First-principles data

compound & symmetry & system & method & remark & result \\
\hline
vacancy-compensated In-doped HfO$_2$ (monoclinic, P21/c) with 6.25% In on cation sites and 1.56% vacancies on O sites & - & Hf$_{30}$In$_2$O$_{63}$ SQS supercell, one configuration, matched to the polar phase's (001) plane at 0% biaxial strain, own lowest-energy orientation & r2SCAN+rVV10 & - & crystal density 10.004 g cm⁻³; effective phonon frequency of the polar modes 345 cm-1 \\
ZrCu2Cd & Fm-3m & r2SCAN structure & HSE06 & - & average Fermi velocity 6.84 ×10⁵ m/s \\
Be–Bi pair (neutral atoms, isolated) & - & b = 0 trajectory on the lowest electronic state found, as a function of relative translational energy & scalar-relativistic MP2 & not checked against measurements; lacks spin-orbit coupling, which matters here & distance of closest approach r$_0$ at E = 1 eV 1.859 Å; distance of closest approach r$_0$ at E = 3 eV 1.684 Å; distance of closest approach r$_0$ at E = 10 eV 1.438 Å; distance of closest approach r$_0$ at E = 30 eV 1.151 Å; distance of closest approach r$_0$ at E = 100 eV 0.858 Å \\
the hcp Ru(0001) / B20 CoSi(001) junction & - & listed from the bottom up, matched at 15:5 surface cells, strained by up to 1.2%, each crystal's close-packed rows turned from the last one's by 3° & PBEsol & the same calculation in r2SCAN missed its lab check; an idealized interface & W$_{ad}$ (CoSi on Ru) 4.03 J m-2 \\
rhombohedral bismuth telluride & - & point defect $\mathrm{Cr_{i}}$ & DD-RSH-CAM & a lower state may be missing; spin-orbit coupling matters here, and is left out; less sure for a partly filled d or f shell; this method missed its lab check & transition level ε(+/2+) measured from the VBM 0.52 eV; transition level ε(+/2+) measured down from the CBM 0.18 eV \\
initially bare Ru(0001), after adsorbing 5.3 Cl per nm² & - & reaction 1/2 Cl2(g) → Cl(surface), 0.76 nm² cell & r2SCAN+rVV10 & this method missed its lab check & mean energy change of the reaction on going from zero to this coverage -2.86 eV; avg. reaction energy, initial coverage 4.0 nm⁻², final coverage as stated -2.93 eV \\
amorphous InGaZnO_x (In/Ga/Zn molar ratio 2/2/1) & - & Zn atom (bonded to 4 O at 1.88 to 2.13 Å), quenched structure 6, no defects & r2SCAN with semicore states & such values missed their lab check; a learned potential made the glass; the sign means little, as η is near 1 & C_Q(⁶⁷Zn) -22.5 MHz \\
gas-phase reaction La(NEt2)3 + NH3 → La(NH2)(NEt2)2 + HNEt2 & - & - & transition-state theory on PBE0-D3(BJ) & not checked against measurements; the saddle lies below the separated products; the reactants first form a complex; the barrier from the reactants' complex may be much higher & log10 k$_{eff}$ (s⁻¹) per molecule at 100 Pa co-reactant pressure and 300 °C 6.3; log10 k$_{eff}$ (s⁻¹) per molecule at 100 Pa co-reactant pressure and 400 °C 5.8 \\